First-principles data

Formula & Symmetry & Case & Functional & Remark & Result \\
\hline
HfZrO4 & Pc & Sc on Hf's site next to Y on Hf's site, polar orthorhombic phase, Hf and Zr in alternate (001) planes, charge -1, spin 1/2, about C1 symmetry, nucleus: O with 2 Zr at 2.05 to 2.17 Å and 1 Hf at 2.16 Å, 2.82 Å from the atom with the most spin & PBEsol on HSE06 geometries & this charge is never the stable one & isotropic part of the ¹⁷O hyperfine tensor -3.15 MHz; ¹⁷O anisotropic HFCC A_aniso (A∥ = A_iso + 2A_aniso) -3.04 MHz; oxygen-17 quadrupole coupling constant (QCC) 1.70 MHz; atomic spin population (Voronoi partitioning) 0.018 electrons \\
reaction Hf(MeCp)(CH3)* → Hf(CH3)* + (MeCp)* on Hf/N-terminated HfN(100) & - & - & rev-vdW-DF2 & this method missed its lab check; DFT didn't follow the whole path & activation energy from the adsorbed reactant 1.69 eV \\
reaction SiH3CH3* → SiH2CH3* + H* on Si-terminated NiSi2(111) precovered with 5.2 CH2CHCH2 per nm² & - & cell cross-section 1.15 nm^2 & optB88-vdW//rev-vdW-DF2 & the same calculation in rev-vdW-DF2 missed its lab check on clean surfaces' barriers; the layer has a lower arrangement that the search missed; the surface itself rearranges; the search may have missed a lower arrangement of the layer & TS energy vs. gas-phase reactant 1.17 eV; change in apparent activation energy relative to the clean surface, both measured from the gas phase 0.71 eV \\
gas-phase silyl group transfer between RuOF4 and SiH2Cl2 producing RuO(SiHCl2)F3 and HF & - & - & PW6B95-D3(BJ)//ωB97X-D3(BJ) & not checked against measurements; a species has a lower, rearranged form & ΔH_rxn at 298 K -104.0 kJ mol⁻¹ \\
a-Ta2O5 & - & one Ne atom, at one cell's bottleneck, in a ring of 5 Ta and 5 O atoms, centred 1.82 Å from the nearest atom of the undisturbed glass, closest contact Ne to O 2.48 Å & transition-state theory on r2SCAN+rVV10 & not checked against measurements; a learned potential made the glass; the top is approximate, as no saddle converged; uncertain by an order of magnitude or more; a real film may be far more permeable & log₁₀ gas permeability in mol·m/(m²·s·Pa), that cell, dilute limit, 25 °C -21.3; log₁₀ gas permeability in mol·m/(m²·s·Pa), that cell, dilute limit, 200 °C -18.6; log₁₀ gas permeability in mol·m/(m²·s·Pa), that cell, dilute limit, 400 °C -17.1 \\
amorphous Ga-Zn oxide (Ga:Zn = 2:1) & - & O atom (bonded to 2 Ga and 2 Zn; 2.20 Å from the defect) at an O vacancy with one H 3.4 Å away (charge +1; as H on metal; the missing O was bonded to 2 Ga and 1 Zn; the metals nearest to the vacant site are Ga at 1.7 Å, Ga at 2.0 Å, Zn at 2.1 Å, Ga at 3.3 Å and Zn at 3.4 Å) & r2SCAN & not checked against measurements; a learned potential made the glass; without the cell's charged background, about 0.2 eV higher per unit of positive charge; with the core hole its sign may differ & O 1s BE shift (initial state only) vs. mean O BE of the defect-free film 1.01 eV; initial-state chemical shift of the O 1s XPS binding energy from the same atom's defect-free value 0.67 eV \\
bare (111)-oriented copper surface & - & N atom (bonded to 2 C and Zr; N-C 1.45 Å, N-Zr 2.06 Å) of intact adsorbed Zr(NEtMe)4, surface coverage 0.67 nm⁻² & r2SCAN+rVV10 & - & height along the surface normal, measured from the adsorbate-free slab's topmost heavy atom 3.0 Å \\
gaseous BFCl & - & name: chlorofluoroboron & binary-encounter-Bethe (BEB) theory on G0W0 levels//ωB97X-D3(BJ) & not checked against measurements & electron energy at the ionization cross section maximum 81 eV \\
reaction Rh(cyclo[CCH2CH2CHCHCH2CH2CH])(Cp)* → Rh(Cp)* + cyclo[CCH2CH2CHCHCH2CH2CH]* on Rh(100) & - & - & harmonic transition-state theory on rev-vdW-DF2 & this method missed its lab check on barriers; the barrier may be too low, as DFT didn't follow the whole path; the barrier may be far too high, as the path may not begin at the reactant's lowest pose & lg(k_rev/s⁻¹) at 300 °C, site-normalised, unit coverages 4.6 \\
amorphous In-Zn oxide (In:Zn = 1:1) & - & In atom (with a share of the trapped electrons; neighbours O at 2.12, 2.19 and 2.29 Å; nearest metal Zn at 2.90 Å; 3.8 Å from the defect) at interstitial H (charge -1; as a hydroxyl; nearest metals Zn at 2.3 Å, Zn at 2.5 Å, In at 2.8 Å, Zn at 3.3 Å and In at 3.3 Å) & HSE06 on r2SCAN geometries & such values missed their lab check, which had only other elements; a learned potential made the glass; it may ionize in a larger cell; metals trap two of the electrons, and in HSE06 such forms are almost never as stable as charge +1 & C_Q (e²qQ/h) of ¹¹⁵In 249 MHz; EFG asymmetry parameter η 0.78 \\
surface reaction N2H4(ads) → NH2NH(ads) + H(ads) on Ir(111) precovered with 1.9 ethylcyclopentadienyl groups per nm² & - & cell cross-section 1.61 nm^2 & harmonic transition-state theory on rev-vdW-DF2 & this method missed its lab check on clean surfaces' barriers; any barrier to entering the layer is left out & decadic logarithm of the reactive sticking coefficient at 300 °C in the absence of blocking by the layer 0.0 \\
cubic InP & F-43m & O substitutional on P neighboring a Sn substitutional on In (O_{P}–Sn_{In}), energetically preferred configuration in each charge state & DD-r2SCAN & the pair may not be bound & charge-state transition level (+2/0) referenced to the VBM 0.45 eV; d(ET − EV)/dp, +2/0 level -25 meV/GPa; pressure coefficient of the energy separation from the (+2/0) level up to the CBM 113 meV/GPa \\
CdMg3Te4 & P-43m & Pb substitutional on Cd (Pb_{Cd}), alloy with ordered site occupancies & HSE06 & - & ZPL of the conduction-band-to-defect transition (initial charge state +1) 1.98 eV; lattice relaxation energy for electron capture by the +1 charge state 0.31 eV; ⟨ħω⟩ (e⁻ capture, initial q = +1) 22 meV; lower bound to the Huang-Rhys S factor for electron capture at a centre in charge state +1 13.8; classical NMP barrier (e⁻ capture, initial charge state +1) 2.25 eV; PL peak position for radiative electron capture by the +1 charge state 1.67 eV \\
gaseous Ti(NEt2)4⁻ & - & doublet, anion of: tetrakis(diethylamido)titanium & ωB97X-D3(BJ) & - & Hirshfeld charge on Ti 0.41 e; Hirshfeld charge on each diethylamido ligand -0.35 e; Hirshfeld spin population on the Ti atom 0.88; Hirshfeld spin population on each diethylamido ligand 0.03 \\
interstitial oxygen near the SiO2/Si(001) heterointerface & - & 1.3 Å into the Si from interface 1, bonded to 2 Si at charge 0 & r2SCAN & one site in one model; shallow levels aren't counted; the defect moves or rebonds away from this site & charge state stable for all Fermi levels in the Si band gap 0.00 e \\
bare (0001)-oriented cobalt surface & - & surface Co atom (bonded to 9 Co, and to Sn of the adsorbate; level with the adsorbate-free surface's top heavy atom; one of 2 alike) beside reacted SnCl4 (split into Sn (on Co) and 4 × Cl (on Co)), surface coverage 1.19 nm⁻² & RPBE ΔSCF on r2SCAN+rVV10 geometries & its lab check passed, but had no case like this; other products may be lower; about the mean of a spin-split line & Co 2p3/2 CLS relative to the substrate component -0.13 eV \\
clean Ge(100) surface with the p(2×2) buckled-dimer reconstruction & - & one impact of a neutral 15 eV Ar atom, normal incidence, aimed at a point 0.1 Å from the middle of the widest gap between the top atoms, trajectory passing 1.88 Å from a Ge atom 1.6 Å below the top and 0.26 Å from a Ge atom 3.0 Å below the top, slab at 0 K, depth measured down from the host's highest atom, negative above it & r2SCAN molecular dynamics & one trajectory, not a mean & shortest projectile–atom distance in the 49.8 fs snapshot 1.81 Å; shortest projectile–atom distance in the 67.3 fs snapshot 2.39 Å; shortest projectile–atom distance in the 106.3 fs snapshot 2.88 Å; shortest projectile–atom distance in the 124.3 fs snapshot 3.06 Å; shortest projectile–atom distance in the 142.3 fs snapshot 3.39 Å; shortest projectile–atom distance in the 178.3 fs snapshot 4.16 Å \\
on Mo(110), the step Mo(cyclo-CCHCHCHCH)(CO)2(NO)(a) → Mo(CO)2(NO)(a) + cyclo-CCHCHCHCH(a) & - & - & harmonic transition-state theory on RPBE//rev-vdW-DF2 & the barrier may be far too high, as the path may not begin at the reactant's lowest pose & lg(k_rev/s⁻¹) at 300 °C, site-normalised, unit coverages 1.1 \\
non-crystalline In-Zn oxide of metal composition In:Zn = 1:3 & - & Zn atom (bonded to 4 O; 3.83 Å from the defect) at interstitial H (charge +1; as a hydroxyl; nearest metals Zn at 2.4 Å, Zn at 2.4 Å, Zn at 2.6 Å, Zn at 2.6 Å and In at 2.6 Å) & r2SCAN & not checked against measurements; a learned potential made the glass; without the cell's charged background, about 0.2 eV higher per unit of positive charge; with the core hole its sign may differ & Zn 1s BE shift (initial state only) vs. mean Zn BE of the defect-free film 0.13 eV; initial-state chemical shift of the Zn 1s XPS binding energy from the same atom's defect-free value 0.02 eV \\
gas-phase proton-transfer reaction BCl3 + CH3CH2OH → BCl2OCH2CH3 + HCl & - & - & transition-state theory with Eckart tunneling on CCSD(T)//ωB97X-D3(BJ) & the same calculation in ωB97M-V missed its lab check on rates & log₁₀ of the rate coefficient in cm³ molecule⁻¹ s⁻¹ at 100 °C in the high-pressure limit -17.5; log₁₀ of the rate coefficient in cm³ molecule⁻¹ s⁻¹ at 200 °C in the high-pressure limit -16.8; log₁₀ of the rate coefficient in cm³ molecule⁻¹ s⁻¹ at 300 °C in the high-pressure limit -16.4; log₁₀ of the rate coefficient in cm³ molecule⁻¹ s⁻¹ at 400 °C in the high-pressure limit -16.0 \\
the reaction SiH2SiH2* → 2 SiH2* on Si-terminated Mo3Si(110) precovered with 5.9 O per nm² & - & 1.35 nm² cell & harmonic transition-state theory on r2SCAN+rVV10//rev-vdW-DF2 & the same calculation in rev-vdW-DF2 missed its lab check on clean surfaces' barriers; the layer rearranges into a higher form than its reference, and a lower one may exist; the saddle has no imaginary mode on a rigid slab & lg(k_rev/s⁻¹) at 300 °C, site-normalised, unit coverages 6.6 \\
initially clean α-Al2O3(1-102) surface with 4.1 O atoms per nm² each replaced by 2 Br & - & 1.22 nm^2 surface supercell & r2SCAN+rVV10 & a rebuilt layer, which a real surface needn't reach & mean Bader charge of added Br bonded to 2 Al -0.80 e; mean length of the Br-Al bonds formed by added Br with Al coordination number 2 2.517 Å \\
V_O+F near the interface of Al2O3 and As-terminated In0.5Ga0.5As(001) & - & 5.2 Å into amorphous Al2O3 from interface 1, the upper As-terminated In0.5Ga0.5As(001) face against Al2O3 & HSE06 & one site in one model; not checked against measurements & E_bind of F (isolated-atom reference, positive = stable against loss of the atom), same charge +1 with and without the atom 6.78 eV \\
(0001)-oriented wurtzite Al0.67Sc0.33N between short-circuited iridium-terminated IrAl(001) electrodes & - & 8 cation planes thick, ordered alloy with zigzag chains of the rarer cation, CsCl-type IrAl strained to fit the film, abrupt single-domain model, polarized from bottom to top, with one N moved from the film's outermost layer into the electrode at the bottom interface, one per 83 Å², neutral cell, planes counted from the interface that the polarization points away from & r2SCAN+rVV10 & not checked against measurements; the electrode is strained by up to 5.7% & mean QTAIM charge of the cations in cation plane 7 2.22 e; mean QTAIM charge of the cations in cation plane 8 2.16 e \\
unpassivated Si(111)-2×2 surface with silicon adatoms & - & reaction Si4H10(g) → Si2H5* + Si2H5* (dissociative adsorption; Si2H5 goes to the Si rest atom and Si2H5 to the Si adatom) at an adatom and the nearest rest atom (bare Si and bare Si), periodic surface cell, 1.54 nm² & r2SCAN+rVV10 & - & Si-Si distance at the transition state (a bond that the reaction forms, shorter of two) 2.83 Å; Si-Si distance at the transition state (a bond that the reaction forms, longer of two) 3.01 Å; R(Si-Si) in the transition-state geometry, bond broken 2.47 Å; lower bound on the imaginary frequency of the transition state 99 cm-1 \\
the gas-phase dissociation SbMe2(tBu) → SbMe(tBu) + CH3 & - & - & B2GP-PLYP-D3(BJ)//ωB97X-D3(BJ) & not checked against measurements & bond dissociation energy at 0 K 2.46 eV \\
3C-CSi & F-43m & Zn substitutional on Si (Zn_{Si}), 3C polytype, charge -1, spin 1/2, about C3v symmetry, nucleus: Si with 4 C at 1.84 to 1.90 Å, 4.93 Å from the atom with the most spin, mean of 3 alike & HSE06 & - & atomic spin population (Voronoi partitioning) 0.007 electrons; site-projected net spin of p character (PAW sphere) 0.003 electrons; d-orbital spin population in the atom's PAW sphere 0.003 electrons \\
added La atom in a-MgAl2O4 & - & total charge +1, EF halfway between the band edges, sample mean over cells with the metal at each cell's lowest-energy site & r2SCAN+rVV10 on r2SCAN geometries & not checked against measurements; a learned potential made the glass; charge or spin leaves the guest in some cells & dissolution energy relative to bulk La -1.09 eV; solution energy referenced to the isolated La atom -5.31 eV \\
amorphous InGaZnO4 capped with amorphous HfO2 & - & O atom (bonded to 3 Hf at 2.02 to 2.15 Å; 0.5 Å from the defect's centre; 2.3 Å into the amorphous HfO2 from the interface) at an O vacancy (charge +2; 1.9 Å into the amorphous HfO2 from the interface) in a stack & HSE06 & one small model of the interface; includes a wider rearrangement of the stack; atoms move off their sites; the defect has rebonded away from its first site & oxygen partial atomic charge (IAO scheme, ground state) -0.75 e \\
C-type O3Sc2 & - & Pt at an interstitial site (Pt_{i}), chemical potentials referenced to the elemental phases & HSE06 & a lower state may be missing; the guest may have taken a host atom's site; a hybrid suits this metal reservoir poorly; not checked against measurements & formation energy E_f of the defect with charge -2 for a Fermi level at the top of the valence band 14.62 eV \\
a-SiO2 surface at a coverage of 4.1 OH/nm² & - & band of the O-H stretch of weakly hydrogen-bonded OH bonded to Si (one mode per cell) at the reacting site before the step O-H* + O-MoCl4* → (O)2MoCl3* + HCl (earlier: MoCl5 binds at O-H and loses Cl as HCl), supercell cross-section 1.5 nm² & r2SCAN+rVV10 & such values missed their lab check in r2SCAN+rVV10; one small patch, and a learned potential made the glass; rough for a hydrogen-bonded group & anharmonic frequency (Morse estimate) 3547 cm-1 \\
one calcium atom on an unsupported 1T-TiS2 monolayer with two sulfur vacancies, one on each side, at the closest possible distance & - & - & HSE06+rVV10 on r2SCAN+rVV10 geometries & the same calculation in r2SCAN+rVV10 missed its lab check; includes a lasting relaxation of the sheet; the empty opening is metastable & E_ads at the most favorable site, referenced to the isolated atom, positive for binding 4.42 eV; most favourable site energy, adatom on the perfect sheet taken as zero -0.06 eV \\